* HfZrO₄ (space group I4₁/a, #88): DFT (r2SCAN) (remark: doubtful: it includes the strain energy of another functional's geometry) formation energy -3.82 eV per atom